Calculated properties

Task: estimate the r2SCAN result for the (110) surface of YAg (Pm-3m) (ending in YAg over YAg).
Answer: WF 3.35 eV

Task: estimate the r2SCAN result for the (310) surface plane of Hf4TiN5 (I4/m) (top layer Hf4TiN5, then Hf4TiN5).
Answer: displacement of surface hafnium atoms away from the middle of the slab -0.10 angstrom, displacement of surface nitrogen atoms away from the middle of the slab 0.06 angstrom and displacement of surface titanium atoms away from the middle of the slab -0.22 angstrom